| compound | symmetry | theory | remark | magnetic moment [μ_B/atom] |
|---|---|---|---|---|
| CaWO4 | I41/a | DFT-HSE06 | - | 0.00 |
| F3Ga2H6O6Tl | P-3c1, no. 165 | HSE06+D3 | - | 0.00 |
| Cu9HgMnRbS13Sb4 | C2, no. 5 | DFT-HSE06 | the magnetic order is undecided | 0.17 |
| AgPt3 | R-3m, no. 166 | DFT-r2SCAN | the magnetic order is undecided | 0.09 |
| KLi2NbO12Si4 | C2, no. 5 | DFT-r2SCAN | - | 0.00 |
| Ni6RuPt5 | P4/mmm | DFT-r2SCAN | the magnetic order is undecided | 0.41 |
| Ba2O4Ti | P2_1/c, no. 14 | DFT-PBEsol | - | 0.00 |
| Tl2ZnTe2 | Ibam | r²SCAN+rVV10 | - | 0.00 |